Calculated properties

formula; symmetry; case; theory; remark; volume per atom [Å³/atom]
Ga3AlP3As; Pmm2; -; HSE06; -; 21.0
rhombohedral FeRh2In; R-3m; -; HSE06; not the ground state; 14.9
cubic antiperovskite Mg3NP; -; -; HSE06; -; 14.2
tetragonal Ti5WSb2; P-4m2; -; HSE06; -; 17.1
orthorhombic ordered Cd0.25Hg0.75S0.25Te0.75; Amm2; under biaxial strain of +0.8% in the (001) plane; r2SCAN+D4; -; 32.6
MgZn3F8; Immm; -; TM; -; 11.5
tetragonal ZrCuGa2; P4/nmm; -; r2SCAN+rVV10; -; 16.3
orthorhombic TaRu3Al2; Cmmm; -; HSE06; -; 14.0
tetragonal Y3Au2Ge; P4/mmm; -; BLYP; -; 24.5
rhombohedral CsIrTe2; R-3m; -; SevenNet-l3i5 (machine-learned potential); -; 31.1
tetragonal HfTiAg; P4/nmm; -; vdW-DF3-opt2; -; 18.5
orthorhombic Ca2NiPd; Immm; -; HSE06; -; 21.2